DFT results

Task: estimate the DFT-PBE result for orthorhombic RuPtS$_4$ in Cmmm (at 3 GPa).
Answer: average volume per atom 17.9 Å³ per atom